First-principles data

## trigonal BiAl3Te6 (P-31c)
r2SCAN+rVV10 results
volume: 43.3 Å³ per atom

## NaRu(OH)6 (R-3)
r2SCAN+rVV10 results
density: 3.13 g/cm³
energy above competing phases: 28 meV/atom
cohesive energy: 3.95 eV/atom